## InI (Cmcm), (100) surface, 9.5 Å film
r²SCAN+D4 results
remark: doubtful: it includes the strain energy of another functional's geometry
γ_surf: 0.2 J/m^2

## Na₂PdAs₂ (Cmcm)
PBE results
remark: without LO-TO splitting
highest optical phonon frequency at Γ: 274 cm^-1

## C49-TiSi₂, V(Ti)[0], supercell of 30 atoms, under silicon-rich conditions
LAK results
remark: doubtful: it includes the strain energy of another functional's geometry
ΔE_f: 1.5 eV

## CoPtNi₂Si₄ (P2₁/m)
PBEsol results
cell parameter a: 7.761 Å
lattice constant b: 3.358 Å
c lattice constant: 7.787 Å
ρ: 7.956 g cm⁻³
average nearest-neighbor distance: 2.293 Å
lattice parameter β (conventional cell): 95.75 °

## Cd₄TeSSe₂ (Cm)
MACE-MPA-0+D3(BJ) (machine-learned potential) results
arithmetic mean of the Voigt and Reuss shear moduli: 12.05 GPa
Young's modulus E in the Hill approximation: 33.13 GPa
highest zone-center phonon frequency of the computed cell: 244.8 cm^-1
ν_VRH: 0.375
polycrystalline longitudinal sound velocity: 3.334 km s⁻¹
transverse wave speed c_T in a polycrystalline solid: 1.493 km s⁻¹

## MgCdZn2S4 (Cm), (010) surface, 3.9 Å film
HSE06 results
calculated band-gap energy: 4.1 eV

## Fe₃CoPdNi (Amm2), Pt(Pd), 25% Pt substitution
PBE results
cell parameter a: 3.608 Å
lattice constant b: 3.718 Å
c lattice constant: 10.93 Å
mean dopant–neighbour distance over the 12 closest atoms: 2.611 Å
relative change in mean atomic volume: 0.093 %

## HfZr₂N₃ (I4/mmm), V(N)[0] (next to 1 Hf and 5 Zr), 30-atom simulation cell, with respect to the elemental phases
rev-vdW-DF2 results
remark: doubtful: it includes the strain energy of another functional's geometry
ΔE_f: 3.8 eV

## InAs
PET-OMat-S (machine-learned potential) results
polycrystalline longitudinal sound velocity: 3.969 km s⁻¹
transverse wave speed c_T in a polycrystalline solid: 2.212 km s⁻¹
Debye characteristic temperature from elastic data: 236.8 K
measured: longitudinal speed of sound 4.2 km/s, transverse speed of sound 2.35 km/s, Debye temperature 249 K (sphalerite)

## zinc-blende AlP(110) (F4̄3m), d_slab = 15.5 Å
PBE results
ionization potential (IP): 5.8 eV

## MoNiSi(110) (F4̄3m), d_slab = 9.8 Å
BLYP results
net magnetic moment μ: 0.2 μ_B/atom

## cuprite (Cu₂O)
LDA results
polycrystalline longitudinal sound velocity: 4.842 km s⁻¹
transverse wave speed c_T in a polycrystalline solid: 0.854 km s⁻¹
Debye characteristic temperature from elastic data: 126.8 K
measured: longitudinal speed of sound 4.5 km/s (single crystal), Debye temperature 185 K (cuprite, low-temperature limit)

## Sc₂AlN₃(001) (Immm), d_slab = 9.2 Å
PBEsol results
average nearest-neighbor distance: 2.051 Å
separation of the film's two opposite outermost atomic planes: 7.405 Å
shortest interatomic distance: 1.956 Å

## ordered Sb₂Se₁.₅Te₁.₅ (C2/m), nanosheet, 1-layer slab
r²SCAN+D3(BJ) results
electron effective mass: 0.12 m_e

## Zr₄C₃N (R3̄m), Hf(Zr) (next to 6 C), 25% Hf substitution
RPBE results
density of electronic states g(E) within roughly 0.4 eV on either side of the Fermi level: 0.170 states/eV per atom

## ordered Mg₀.₇₅Zn₀.₂₅O(110) (P4/mmm), d_slab = 4.2 Å
r²SCAN+D4 results
γ_surf: 1.1 J/m^2

## Ta₂WS₆ (Cm), nanosheet, 1-layer slab
PBE+D3(BJ) results
WF: 5.9 eV

## CrFeTe₂(101̄0) (P3̄m1), d_slab = 3.5 Å
PBEsol results
γ_surf: 0.7 J/m^2

## MgIn₂Se₄ (R3̄m), nanosheet, 2 monolayers
PBE results
ionization potential (IP): 5.2 eV

## Mg₄PBr₅(101̄0) (P6̄2m), d_slab = 6.8 Å
revPBE+D3(BJ) results
electron affinity: 3.3 eV

## LaYAl₆(112̄0) (P6̄m2), d_slab = 6.4 Å
PBEsol results
γ_surf: 1.3 J/m^2

## AgSbBr4 (P2/m)
PBE+D3(BJ) results
lowest q = 0 optical phonon frequency ν_opt (minus sign if imaginary): 32.69 cm^-1
mean high-frequency relative permittivity: 5.608
static refractive index n(0) averaged over directions: 2.368

## PtPdGeSi (P2₁/m)
PET-MAD-S 1.6 (machine-learned potential) results
arithmetic mean of the Voigt and Reuss shear moduli: 60.15 GPa
Young's modulus E in the Hill approximation: 157.8 GPa
ν_VRH: 0.312
polycrystalline longitudinal sound velocity: 4.546 km s⁻¹
transverse wave speed c_T in a polycrystalline solid: 2.376 km s⁻¹
Debye characteristic temperature from elastic data: 316.2 K

## InGaN2 (Cm), (010) surface, 8.4 Å film
RPBE results
ionization potential (IP): 5.3 eV